First-principles data

We ran DFT (LDA) on BaSrAlTaO6 in No. 216 (remark: doubtful: the cell and its end members may not have kept one structure) and found that its enthalpy of mixing ΔH_mix from the Fm-3m end members Sr2AlTaO6 and Ba2AlTaO6 is 9.022 meV atom⁻¹.